First-principles data

Pd₂AuAl (P4/mmm) | r2SCAN | formation energy from the elements: -0.64 eV/atom